With r2SCAN+rVV10, we obtain for a loss peak (mostly the antisymmetric C-H stretch of CH3 bonded to Si) in the infrared difference spectrum (after less before, reacting groups only, field normal to the surface, 20 cm-1 line width) of the step O-SiMe3* + SiCl4 → O-SiCl3* + SiMe3Cl (earlier: SiMe3(NMe2) binds at O-H and loses NMe2 as HNMe2) on OH-terminated α-cristobalite SiO2(101) with 4.9 single Si-OH groups per nm² (1.6 nm² cell) (remark: not checked against measurements; the product may have lower forms) an equivalent single-line IR intensity of the bleach (peak-height basis, per cell) of 16 km/mol.
With DFT (r2SCAN), we obtain for an excess argon atom in a-Ti35Si22N43 (mean over cells, without zero-point energy) (remark: not checked against measurements; a most stable site has a host atom moved to another place, and a lower one may have been missed; a learned potential made the glass) a lowest solution energy per atom vs. Ar gas of 2.24 eV.
With LAK + defect scattering theory, we obtain for interstitial C next to a vacancy of Li in LiAl (Fd-3m) (remark: not checked against measurements; only metastable, as the same atoms are lower as a pair; another form has nearly the same energy) a residual resistivity per atomic percent in the dilute limit of 297 μΩ cm per at.%.
With RPBE//rev-vdW-DF2, we obtain for the reaction Rh(EtCp)(chd)* → Rh(cyclo[C(CHCH3)CHCHCHCH])(chd)* + H* on Rh(211) precovered with 1.1 (EtCp) per nm² (1.78 nm² cell, chd: 1,3-cyclohexadiene) (remark: DFT didn't follow the whole path) a TS energy vs. gas-phase reactant of 0.90 eV.
With HSE06 on r2SCAN geometries, we obtain for a Ga atom (neighbours O at 1.88, 1.91, 1.96, 2.01 and 2.04 Å; nearest metal Ga at 2.86 Å; 4.31 Å from the defect) at an O vacancy (charge +1; the missing O was bonded to 2 Ga and 1 Zn; nearest metals Ga at 1.8 Å, Zn at 1.9 Å, Ga at 2.2 Å, Ga at 2.7 Å and Zn at 3.3 Å) in amorphous gallium-zinc oxide (2:1 Ga:Zn) (remark: not checked against measurements; a learned potential made the glass; this method's Ga and In couplings were 30 to 70% too small in two measured radicals; the isotropic part lacks core polarization; this form is never the stable one in HSE06) an isotropic hyperfine coupling a_iso of gallium-69 of 83.0 MHz, a principal value of A(⁶⁹Ga) with the smallest magnitude of 80.0 MHz, a ⁶⁹Ga hyperfine principal value (intermediate in magnitude) of 80.0 MHz and a principal ⁶⁹Ga HFCC (largest in magnitude) of 90.0 MHz.
With ωB97M-V/SMD//B3LYP-D4, we obtain for the second transition state in the aqueous oxidation of the Si-Ge bond of SiH2(GeH3)-GeH3 (a cluster model of SiGe) by HO2⁻ (6 further explicit waters, etchant at 1 mol/L, multistep oxidation; at this point: Ge-O forms, Si-Ge breaks, O-O breaks and H transfer) a Wiberg bond index (WBI) for the Si-Ge bond to the departing group of 0.54, a central Si atomic charge (IAO) of 0.67 e and an IAO partial charge of the leaving germanium atom of 0.04 e.
With RPBE ΔSCF on r2SCAN+rVV10 geometries, we obtain for a C atom (bonded to 2 H and 2 C; one of 2 alike) of intact adsorbed BuOH on bare Mo(110) (coverage 0.89 per nm²) (remark: not checked against measurements) a core-level C 1s binding-energy shift (relative to C bonded to 2 H and 2 C in gaseous BuOH, a mean over 2 such atoms, after adding the adsorbate-free surface's work function) of -0.79 eV.
Calculations on the reaction 1/2 H2(g) → H(surface) on H-terminated Ge(111) (one H per top Ge atom) with 6.4 H per nm² additionally adsorbed (1.25 nm² cell) with r2SCAN+rVV10 (remark: this method missed its lab check on metals; a rebuilt layer, which a real surface needn't reach) yield a mean energy change of the reaction on going from zero to this coverage of 0.21 eV and a coverage-averaged reaction energy, 4.8 nm⁻² → this coverage of 0.20 eV.
Calculations on an O atom (neighbours In at 2.12 Å (which has 6 O), In at 2.13 Å (6 O), In at 2.21 Å (6 O), In at 2.26 Å (6 O)) in amorphous 2:1:3 indium-gallium-zinc oxide (defect-free, quenched sample 7, 1 eV broadening, energy scale calibrated to ZnO's measured peak) with r2SCAN with half a core hole (remark: such values missed their lab check; a learned potential made the glass) yield an onset energy of the oxygen K-edge NEXAFS spectrum at the 0.25 Mb level of 531.63 eV, a spectral centroid E_c of the oxygen K-edge absorption in the range 528 to 548 eV of 538.25 eV, an O K-edge XAS peak position (1st of 3 peaks) of 533.7 eV, an energy of the 2nd of 3 maxima in the oxygen K-edge X-ray absorption spectrum of 537.8 eV and an O K-edge XANES peak position (peak 3 of 3) of 540.2 eV.
Calculations on the reaction Al(EtCp)Cl* → AlCl* + (EtCp)* on Al/Ru-terminated RuAl(110) with rev-vdW-DF2 (remark: this method missed its lab check; an adsorbate's ring lies on the surface, and has nearly left its metal) yield an E_TS − E_IS, with the adsorbed reactant as initial state of 0.11 eV.
With r2SCAN+rVV10, we obtain for a single Ru adatom at a close-packed step on the Pd(100) surface (remark: the adatom is metastable, as it's lower once it enters or rearranges the surface; the slab's magnetism may be an artefact) a step-foot site energy referenced to the terrace of -0.431 eV.
Calculations on an N vacancy (charge +1; 3.9 Å into the GaN from the interface at the Ga face (0001) of GaN; nearest its centre are Ga at 1.9 Å, Ga at 1.9 Å and Ga at 2.0 Å) in a stack of slab of GaN with SiO2-covered polar faces with PBEsol on HSE06 geometries (remark: atoms' shifts narrowly missed their lab check; one small model of the interface) yield an initial-state ΔBE(Ga 2p) due to the defect (avg. of 2 atoms, 1.9 Å from defect center) of 0.90 eV, a defect-induced initial-state Ga 2p CLS of a single atom at 2.0 Å from the centre of the defect of 0.94 eV, a defect-induced initial-state Ga 2p CLS of a single atom at 2.1 Å from the centre of the defect of 1.00 eV, a change in N 1s binding energy on introducing the defect (initial-state model, 2-atom average for the lower-valued of 2 kinds of site 3.1 Å from the defect centre) of 0.49 eV, a defect-induced N 1s core-level binding energy shift (initial-state approximation, single atom at 3.1 Å from the defect centre, higher-valued of 2 groups there) of 0.57 eV and a change in N 1s binding energy on introducing the defect (initial-state model, 6-atom average for the lower-valued of 2 kinds of site 3.2 Å from the defect centre) of 0.47 eV.